{"formula": "MoCl4(ads) → MoCl3(ads) + Cl(ads) on the Mo(111) surface", "xc": "harmonic transition-state theory on optB88-vdW//rev-vdW-DF2", "remark": "the same calculation in rev-vdW-DF2 missed its lab check on barriers; it probably has a faster way to split; the saddle is mainly another motion than the bond's breaking; further bonds break past the saddle", "log10 k_fwd (s⁻¹) at 200 °C": 11.2, "log10 k_fwd (s⁻¹) at 300 °C": 11.4, "log10 k_fwd (s⁻¹) at 400 °C": 11.5, "log10 kb (s⁻¹ per site, unit coverages) at 300 °C": -6.6, "log10 of the reactive sticking coefficient at 300 °C": 0.0}
{"formula": "SiCl2OCH(CH3)2_ad → SiClOCH(CH3)2_ad + Cl_ad on TiSi2(021) (C49 phase, Si termination, axes b > c > a)", "xc": "harmonic transition-state theory on optB88-vdW//rev-vdW-DF2", "remark": "the same calculation in rev-vdW-DF2 missed its lab check on barriers; the barrier may be too low, as DFT didn't follow the whole path", "log10 k_fwd (s⁻¹) at 200 °C": 8.6, "log10 k_fwd (s⁻¹) at 300 °C": 9.3, "log10 k_fwd (s⁻¹) at 400 °C": 9.9, "log10 kb (s⁻¹ per site, unit coverages) at 300 °C": 5.9}
{"formula": "SiCl2CH3* → SiClCH3* + Cl* on Co/Si-terminated CoSi(100)", "xc": "harmonic transition-state theory on RPBE//rev-vdW-DF2", "log10 k_fwd (s⁻¹) at 200 °C": 11.1, "log10 k_fwd (s⁻¹) at 300 °C": 11.5, "log10 k_fwd (s⁻¹) at 400 °C": 11.8, "log10 kb (s⁻¹ per site, unit coverages) at 300 °C": 13.1}
{"formula": "reaction SiBr2Cl* → SiBr2* + Cl* on Si-terminated ZrSi2(021) (axes c < a < b)", "xc": "harmonic transition-state theory on RPBE//rev-vdW-DF2", "remark": "the saddle has no imaginary mode on a rigid slab; the surface itself rearranges", "log10 k_fwd (s⁻¹) at 200 °C": 4.5, "log10 k_fwd (s⁻¹) at 300 °C": 5.9, "log10 k_fwd (s⁻¹) at 400 °C": 6.8, "log10 kb (s⁻¹ per site, unit coverages) at 300 °C": 0.0}
{"formula": "decomposition of adsorbed MoO(NH)Cl2 to adsorbed MoOCl2 and NH over the Mo/N-terminated (001) surface of β-Mo2N", "xc": "harmonic transition-state theory on rev-vdW-DF2", "remark": "this method missed its lab check on barriers", "log10 k_fwd (s⁻¹) at 200 °C": -2.0, "log10 k_fwd (s⁻¹) at 300 °C": 0.6, "log10 k_fwd (s⁻¹) at 400 °C": 2.5, "log10 kb (s⁻¹ per site, unit coverages) at 300 °C": 3.6}
{"formula": "the reaction CH3C(O)CHC(O)CHO* → CH3C(O)CHC(O)CO* + H* on Cu(111)", "xc": "harmonic transition-state theory on rev-vdW-DF2", "remark": "this method missed its lab check on barriers", "log10 k_fwd (s⁻¹) at 200 °C": 6.1, "log10 k_fwd (s⁻¹) at 300 °C": 7.5, "log10 k_fwd (s⁻¹) at 400 °C": 8.5, "log10 kb (s⁻¹ per site, unit coverages) at 300 °C": 9.6}
{"formula": "HCl(a) → Cl(a) + H(a) dissociation step on the Si-terminated (112) facet of tetragonal MoSi2", "xc": "harmonic transition-state theory on rev-vdW-DF2", "remark": "this method missed its lab check on barriers", "log10 k_fwd (s⁻¹) at 200 °C": 10.2, "log10 k_fwd (s⁻¹) at 300 °C": 10.5, "log10 k_fwd (s⁻¹) at 400 °C": 10.7, "log10 kb (s⁻¹ per site, unit coverages) at 300 °C": -3.6, "log10 of the reactive sticking coefficient at 300 °C": -1.4}
{"formula": "CH3NC(CH3)NCH + O → CH3NC(CH3)NC + OH reaction with all species adsorbed on Ru(0001)", "xc": "harmonic transition-state theory on rev-vdW-DF2", "remark": "this method missed its lab check on barriers", "log₁₀(k1/s⁻¹), forward step, per site with θ = 1 for each adsorbed reactant, T = 200 °C": -3.8, "log₁₀(k1/s⁻¹), forward step, per site with θ = 1 for each adsorbed reactant, T = 300 °C": -0.8, "log₁₀(k1/s⁻¹), forward step, per site with θ = 1 for each adsorbed reactant, T = 400 °C": 1.4, "log10 kb (s⁻¹ per site, unit coverages) at 300 °C": 4.5}
{"formula": "CH3C(O)CHCCH* → CH2C(O)CHCCH* + H* on Al/Ir-terminated IrAl(110)", "xc": "harmonic transition-state theory on RPBE//rev-vdW-DF2", "log10 k_fwd (s⁻¹) at 200 °C": 3.0, "log10 k_fwd (s⁻¹) at 300 °C": 4.6, "log10 k_fwd (s⁻¹) at 400 °C": 5.7, "log10 kb (s⁻¹ per site, unit coverages) at 300 °C": 4.7}
{"formula": "CH2CHCH2(ads) → CH2CHCH(ads) + H(ads) on the Rh(111) surface", "xc": "harmonic transition-state theory on optB88-vdW//rev-vdW-DF2", "remark": "the same calculation in rev-vdW-DF2 missed its lab check on barriers", "log10 k_fwd (s⁻¹) at 200 °C": 6.9, "log10 k_fwd (s⁻¹) at 300 °C": 7.9, "log10 k_fwd (s⁻¹) at 400 °C": 8.6, "log10 kb (s⁻¹ per site, unit coverages) at 300 °C": 8.7}
{"formula": "NH3* + F* → NH2* + HF* step on the (110) surface of NiAl with mixed Al/Ni termination", "xc": "harmonic transition-state theory on optB88-vdW//rev-vdW-DF2", "remark": "the same calculation in rev-vdW-DF2 missed its lab check on barriers", "log₁₀(k1/s⁻¹), forward step, per site with θ = 1 for each adsorbed reactant, T = 200 °C": -2.6, "log₁₀(k1/s⁻¹), forward step, per site with θ = 1 for each adsorbed reactant, T = 300 °C": -0.2, "log₁₀(k1/s⁻¹), forward step, per site with θ = 1 for each adsorbed reactant, T = 400 °C": 1.5, "log10 kb (s⁻¹ per site, unit coverages) at 300 °C": 10.2}
{"formula": "the reaction CH3CH(C)NCHCNC(CH2)CH2* → CH3CH(C)NCHCNC(CH)CH2* + H* on Ni(111)", "xc": "harmonic transition-state theory on r2SCAN+rVV10//rev-vdW-DF2", "remark": "the same calculation in rev-vdW-DF2 missed its lab check on barriers", "log10 k_fwd (s⁻¹) at 200 °C": 2.4, "log10 k_fwd (s⁻¹) at 300 °C": 4.3, "log10 k_fwd (s⁻¹) at 400 °C": 5.7, "log10 kb (s⁻¹ per site, unit coverages) at 300 °C": 7.8}
{"formula": "reaction AlH2(Cp)* → AlH2* + (Cp)* on Al-terminated θ-CuAl2(001)", "xc": "harmonic transition-state theory on rev-vdW-DF2", "remark": "this method missed its lab check on barriers", "log10 k_fwd (s⁻¹) at 200 °C": 9.4, "log10 k_fwd (s⁻¹) at 300 °C": 9.7, "log10 k_fwd (s⁻¹) at 400 °C": 9.9, "log10 kb (s⁻¹ per site, unit coverages) at 300 °C": 8.1, "log10 of the reactive sticking coefficient at 300 °C": 0.0}
{"formula": "reaction acac* → CH3C(O)CHC(CH2)O* + H* on Si-terminated CoSi2(111)", "case": "acac: acetylacetonate", "xc": "harmonic transition-state theory on optB88-vdW//rev-vdW-DF2", "remark": "the same calculation in rev-vdW-DF2 missed its lab check on barriers", "log10 k_fwd (s⁻¹) at 200 °C": 6.4, "log10 k_fwd (s⁻¹) at 300 °C": 7.3, "log10 k_fwd (s⁻¹) at 400 °C": 8.0, "log10 kb (s⁻¹ per site, unit coverages) at 300 °C": 5.5}
{"formula": "the reaction AlCl* → Al* + Cl* on Al/Sc-terminated Al3Sc(111)", "xc": "harmonic transition-state theory on r2SCAN+rVV10//rev-vdW-DF2", "remark": "the same calculation in rev-vdW-DF2 missed its lab check on barriers", "log10 k_fwd (s⁻¹) at 200 °C": 8.0, "log10 k_fwd (s⁻¹) at 300 °C": 8.8, "log10 k_fwd (s⁻¹) at 400 °C": 9.3, "log10 kb (s⁻¹ per site, unit coverages) at 300 °C": 8.9, "log10 of the reactive sticking coefficient at 300 °C": 0.0}
{"formula": "SiClF* → SiCl* + F* on Ni/Si-terminated NiSi(111)", "xc": "harmonic transition-state theory on r2SCAN+rVV10//rev-vdW-DF2", "remark": "the same calculation in rev-vdW-DF2 missed its lab check on barriers; the surface itself rearranges", "log10 k_fwd (s⁻¹) at 200 °C": 8.7, "log10 k_fwd (s⁻¹) at 300 °C": 9.3, "log10 k_fwd (s⁻¹) at 400 °C": 9.8, "log10 kb (s⁻¹ per site, unit coverages) at 300 °C": 0.9}
{"formula": "splitting of Ti(NH)Cl4* into TiCl4* + NH* on the mixed nitrogen/titanium-terminated TiN(100) surface", "xc": "harmonic transition-state theory on RPBE//rev-vdW-DF2", "remark": "the barrier may be too low, as DFT didn't follow the whole path", "log10 k_fwd (s⁻¹) at 200 °C": -9.2, "log10 k_fwd (s⁻¹) at 300 °C": -5.4, "log10 k_fwd (s⁻¹) at 400 °C": -2.7, "log10 kb (s⁻¹ per site, unit coverages) at 300 °C": -2.8}
{"formula": "bond scission in SiI2CH3* yielding SiICH3* + I* on Si-terminated TiSi(210) (axes chosen so that b < c < a)", "xc": "harmonic transition-state theory on optB88-vdW//rev-vdW-DF2", "remark": "the same calculation in rev-vdW-DF2 missed its lab check on barriers", "log10 k_fwd (s⁻¹) at 200 °C": 12.3, "log10 k_fwd (s⁻¹) at 300 °C": 12.4, "log10 k_fwd (s⁻¹) at 400 °C": 12.5, "log10 kb (s⁻¹ per site, unit coverages) at 300 °C": 12.8}
{"formula": "IrF6 + Si → IrF5 + SiF reaction with all species adsorbed on Ir(111)", "xc": "harmonic transition-state theory on RPBE//rev-vdW-DF2", "log₁₀(k1/s⁻¹), forward step, per site with θ = 1 for each adsorbed reactant, T = 200 °C": 4.9, "log₁₀(k1/s⁻¹), forward step, per site with θ = 1 for each adsorbed reactant, T = 300 °C": 6.3, "log₁₀(k1/s⁻¹), forward step, per site with θ = 1 for each adsorbed reactant, T = 400 °C": 7.3, "log10 kb (s⁻¹ per site, unit coverages) at 300 °C": -14.5}
{"formula": "the reaction CNH* → NH* + C* on Al/Co-terminated CoAl(110)", "xc": "harmonic transition-state theory on r2SCAN+rVV10//rev-vdW-DF2", "remark": "the same calculation in rev-vdW-DF2 missed its lab check on barriers; the slab's lower magnetic state isn't used", "log10 k_fwd (s⁻¹) at 200 °C": -0.2, "log10 k_fwd (s⁻¹) at 300 °C": 1.9, "log10 k_fwd (s⁻¹) at 400 °C": 3.4, "log10 kb (s⁻¹ per site, unit coverages) at 300 °C": 0.7}
{"formula": "AlCl4* -> AlCl3* + Cl* on γ-TiAl(110) with Al termination", "xc": "harmonic transition-state theory on RPBE//rev-vdW-DF2", "log10 k_fwd (s⁻¹) at 200 °C": 12.3, "log10 k_fwd (s⁻¹) at 300 °C": 12.3, "log10 k_fwd (s⁻¹) at 400 °C": 12.3, "log10 kb (s⁻¹ per site, unit coverages) at 300 °C": 8.5}
{"formula": "surface reaction Ta(CH3)2Cl(a) → Ta(CH3)2(a) + Cl(a) on the N termination of ε-TaN(10-11)", "xc": "harmonic transition-state theory on r2SCAN+rVV10//rev-vdW-DF2", "remark": "the same calculation in rev-vdW-DF2 missed its lab check on barriers", "log10 k_fwd (s⁻¹) at 200 °C": 11.0, "log10 k_fwd (s⁻¹) at 300 °C": 11.4, "log10 k_fwd (s⁻¹) at 400 °C": 11.7, "log10 kb (s⁻¹ per site, unit coverages) at 300 °C": 6.6}
{"formula": "the reaction SiH2I2* → SiH2I* + I* on Si-terminated TaSi2(10-12)", "xc": "harmonic transition-state theory on RPBE//rev-vdW-DF2", "remark": "it probably has a faster way to split", "log10 k_fwd (s⁻¹) at 200 °C": 12.7, "log10 k_fwd (s⁻¹) at 300 °C": 12.6, "log10 k_fwd (s⁻¹) at 400 °C": 12.5, "log10 of the reactive sticking coefficient at 300 °C": -5.1}
{"formula": "surface step TaI* + H* → Ta* + HI* over Al-terminated Al3Ta(110)", "xc": "harmonic transition-state theory on RPBE//rev-vdW-DF2", "remark": "a lower minimum lies just before the saddle", "log₁₀(k1/s⁻¹), forward step, per site with θ = 1 for each adsorbed reactant, T = 200 °C": -7.1, "log₁₀(k1/s⁻¹), forward step, per site with θ = 1 for each adsorbed reactant, T = 300 °C": -3.4, "log₁₀(k1/s⁻¹), forward step, per site with θ = 1 for each adsorbed reactant, T = 400 °C": -0.8}
{"formula": "the reaction SiI3N(C(CH3)(NCH3))(CH3)* → SiI2N(C(CH3)(NCH3))(CH3)* + I* on Ni-terminated δ-Ni2Si(100) (axes b < a < c)", "xc": "harmonic transition-state theory on optB88-vdW//rev-vdW-DF2", "remark": "the same calculation in rev-vdW-DF2 missed its lab check on barriers; a lower, chelated state may have been missed", "log10 k_fwd (s⁻¹) at 200 °C": 10.7, "log10 k_fwd (s⁻¹) at 300 °C": 11.1, "log10 k_fwd (s⁻¹) at 400 °C": 11.3}
{"formula": "the reaction CH2N* → CH2* + N* on Si-terminated PtSi(011) (axes b < a < c)", "xc": "harmonic transition-state theory on rev-vdW-DF2", "remark": "this method missed its lab check on barriers; the surface itself rearranges; a much lower path may exist", "log10 k_fwd (s⁻¹) at 200 °C": -12.4, "log10 k_fwd (s⁻¹) at 300 °C": -8.1, "log10 k_fwd (s⁻¹) at 400 °C": -5.1}
{"formula": "reaction Al(Me-amd)Cl2* → AlCl2* + Me-amd* on Al-terminated RuAl(100)", "case": "Me-amd: N,N'-dimethylacetamidinate", "xc": "harmonic transition-state theory on r2SCAN+rVV10//rev-vdW-DF2", "remark": "the same calculation in rev-vdW-DF2 missed its lab check on barriers", "log10 k_fwd (s⁻¹) at 200 °C": -4.2, "log10 k_fwd (s⁻¹) at 300 °C": -1.0, "log10 k_fwd (s⁻¹) at 400 °C": 1.3, "log10 kb (s⁻¹ per site, unit coverages) at 300 °C": 2.9, "log10 of the reactive sticking coefficient at 300 °C": -0.5}
{"formula": "surface-mediated loss of the CH3NC(CH3)NCH2 ligand, Rh(CH3NC(CH3)NCH2)* → Rh* + CH3NC(CH3)NCH2*, on Al/Rh-terminated RhAl(110)", "xc": "harmonic transition-state theory on RPBE//rev-vdW-DF2", "remark": "an earlier saddle may be higher", "log10 k_fwd (s⁻¹) at 200 °C": 8.4, "log10 k_fwd (s⁻¹) at 300 °C": 9.1, "log10 k_fwd (s⁻¹) at 400 °C": 9.6, "log10 kb (s⁻¹ per site, unit coverages) at 300 °C": 9.1}
{"formula": "the reaction CH2NH* → CH2N* + H* on Si-terminated IrSi(011) (axes b < a < c)", "xc": "harmonic transition-state theory on rev-vdW-DF2", "remark": "this method missed its lab check on barriers", "log10 k_fwd (s⁻¹) at 200 °C": 4.6, "log10 k_fwd (s⁻¹) at 300 °C": 6.4, "log10 k_fwd (s⁻¹) at 400 °C": 7.6, "log10 kb (s⁻¹ per site, unit coverages) at 300 °C": 7.2, "log10 of the reactive sticking coefficient at 300 °C": 0.0}
{"formula": "SiBr2CH3(ads) → SiBrCH3(ads) + Br(ads) on the W(110) surface", "xc": "harmonic transition-state theory on RPBE//rev-vdW-DF2", "remark": "further bonds break past the saddle", "log10 k_fwd (s⁻¹) at 200 °C": -7.2, "log10 k_fwd (s⁻¹) at 300 °C": -3.6, "log10 k_fwd (s⁻¹) at 400 °C": -1.0}
{"formula": "fragmentation of surface-bound Al(N(CH3)2)Cl2 into AlCl2 and N(CH3)2 adsorbates on the aluminum-terminated (110) facet of Al3Ti", "xc": "harmonic transition-state theory on RPBE//rev-vdW-DF2", "log10 k_fwd (s⁻¹) at 200 °C": 4.9, "log10 k_fwd (s⁻¹) at 300 °C": 6.5, "log10 k_fwd (s⁻¹) at 400 °C": 7.5, "log10 kb (s⁻¹ per site, unit coverages) at 300 °C": 7.5, "log10 of the reactive sticking coefficient at 300 °C": -1.1}
{"formula": "the reaction CH3O* → CH3* + O* on Si-terminated NbSi2(10-12)", "xc": "harmonic transition-state theory on rev-vdW-DF2", "remark": "this method missed its lab check on barriers; a structure isn't fully relaxed; the surface itself rearranges", "log10 k_fwd (s⁻¹) at 200 °C": -0.2, "log10 k_fwd (s⁻¹) at 300 °C": 2.3, "log10 k_fwd (s⁻¹) at 400 °C": 4.0}